Simulation summary

Task: estimate the PET-OMat-S (machine-learned potential) result for hexagonal MgNi$_{6}$As$_{4}$ [P$\bar{6}$m2].
Answer: lowest optical phonon frequency at Γ (imaginary shown as negative) 75.23 cm^-1

Q: What does PBEsol give for orthorhombic ZrRu$_{6}$Si$_{5}$ [Cmmm]?
A: The lowest optical phonon frequency at Γ (imaginary shown as negative) is 84.43 cm^-1.

Task: estimate the SevenNet-l3i5 (machine-learned potential) result for rhombohedral ScGaF$_{6}$ [R$\bar{3}$].
Answer: lowest optical phonon frequency at Γ (imaginary shown as negative) 78.46 cm^-1

Q: What does MACE-MPA-0 (machine-learned potential) give for trigonal Ba$_{3}$CaRu$_{2}$Se$_{9}$ [P$\bar{3}$m1]?
A: The lowest optical phonon frequency at Γ (imaginary shown as negative) is -97.81 cm^-1.

Task: estimate the SevenNet-l3i5+D3(BJ) (machine-learned potential) result for trigonal H$_{8}$TiP$_{2}$F$_{6}$ [P$\bar{3}$m1].
Answer: lowest optical phonon frequency at Γ (imaginary shown as negative) 39.74 cm^-1

Task: estimate the LDA result for gray As [R-3m] (+1% uniaxial strain along [1-100]).
Answer: lowest optical phonon frequency at Γ (imaginary shown as negative) 155.3 cm^-1

Q: What does PET-OMat-S (machine-learned potential) give for trigonal BaMoBiO$_{6}$ [P312]?
A: The lowest optical phonon frequency at Γ (imaginary shown as negative) is 54.35 cm^-1.

Task: estimate the PBEsol result for tetragonal Pb$_{2}$NiO$_{3}$F [P4/nmm] (remark: doubtful).
Answer: lowest optical phonon frequency at Γ (imaginary shown as negative) -60.78 cm^-1

Task: estimate the HSE06 result for trigonal Ni$_{2}$AgIn$_{2}$ [P3m1].
Answer: lowest optical phonon frequency at Γ (imaginary shown as negative) 95.99 cm^-1

Q: What does SevenNet-l3i5 (machine-learned potential) give for tetragonal Ba$_{7}$Bi$_{3}$O$_{2}$ [I4/mmm]?
A: The lowest optical phonon frequency at Γ (imaginary shown as negative) is 19.91 cm^-1.

Q: What does PET-OMat-S (machine-learned potential) give for hexagonal W$_{4}$AlGeC$_{2}$ [P$\bar{6}$m2]?
A: The lowest optical phonon frequency at Γ (imaginary shown as negative) is 46.51 cm^-1.

Task: estimate the PBEsol result for trigonal ScGaWO$_{6}$ [P$\bar{3}$1c].
Answer: lowest optical phonon frequency at Γ (imaginary shown as negative) 68.60 cm^-1, ε$_{∞}$ (isotropic average) 5.593, orientationally averaged refractive index in the long-wavelength limit 2.365 and double refraction (n$_{e}$ − n$_{o}$) -0.166

Q: What does PET-OMat-S (machine-learned potential) give for Hf3Ru4Al [R-3m]?
A: The lowest optical phonon frequency at Γ (imaginary shown as negative) is 103.9 cm^-1.

Task: estimate the rVV10 result for triclinic C$_{26}$H$_{26}$S$_{2}$ [P$\bar{1}$] (at 1 GPa).
Answer: lowest optical phonon frequency at Γ (imaginary shown as negative) 61.63 cm^-1

Q: What does PBEsol give for cubic Ta$_{7}$Co [Im$\bar{3}$m]?
A: The lowest optical phonon frequency at Γ (imaginary shown as negative) is 61.95 cm^-1.

Q: What does CHGNet 0.3.0 (machine-learned potential) give for monoclinic ordered Mg$_{0.5}$Zn$_{0.5}$WO$_{4}$ [P2]?
A: The lowest optical phonon frequency at Γ (imaginary shown as negative) is 74.18 cm^-1.

Q: What does PET-OMat-S (machine-learned potential) give for SrMgZnSi2 [P42/mmc]?
A: The lowest optical phonon frequency at Γ (imaginary shown as negative) is 72.19 cm^-1.

Task: estimate the r2SCAN result for tetragonal V$_{5}$CuCo$_{4}$ [P4/mmm].
Answer: lowest optical phonon frequency at Γ (imaginary shown as negative) 69.10 cm^-1

Task: estimate the PET-MAD-S 1.6 (machine-learned potential) result for tetragonal ordered In$_{0.4}$Al$_{0.6}$As$_{0.8}$Sb$_{0.2}$ [I$\bar{4}$m2].
Answer: lowest optical phonon frequency at Γ (imaginary shown as negative) 48.84 cm^-1

Q: What does MACE-MPA-0 (machine-learned potential) give for rhombohedral Hf$_{2}$Co$_{3}$Ga [R$\bar{3}$m]?
A: The lowest optical phonon frequency at Γ (imaginary shown as negative) is 62.80 cm^-1.

Task: estimate the PET-OMat-S (machine-learned potential) result for monoclinic PbSn$_{2}$ZnS$_{4}$ [P2/m].
Answer: lowest optical phonon frequency at Γ (imaginary shown as negative) -120.8 cm^-1

Q: What does PBEsol give for cubic WPt$_{7}$ [Fm$\bar{3}$m]?
A: The lowest optical phonon frequency at Γ (imaginary shown as negative) is 38.63 cm^-1.

Task: estimate the PBEsol result for tetragonal Pb$_{4}$Ga$_{4}$GeS$_{12}$ [P$\bar{4}$2$_{1}$c] (+3.6% biaxial strain in the (001) plane).
Answer: lowest optical phonon frequency at Γ (imaginary shown as negative) 23.35 cm^-1

Q: What does PET-MAD-S 1.6+D3(BJ) (machine-learned potential) give for monoclinic C$_{7}$H$_{10}$O$_{5}$ [P2$_{1}$] (at 1 GPa)?
A: The lowest optical phonon frequency at Γ (imaginary shown as negative) is 54.02 cm^-1.